DFT results

Compound, Space group, Theory, Result
monoclinic copper metaphosphate, C2/c, DFT (r2SCAN), largest spin magnetic moment in an atom-centered sphere 0.76 μ_B; average spin splitting in the highest 1 eV of occupied states 0.023 eV; avg. spin splitting (CBM to CBM + 1 eV) 0.003 eV
monoclinic Rb3CuMn2Cl9, C2/m, r2SCAN+U, largest spin magnetic moment in an atom-centered sphere 4.36 μ_B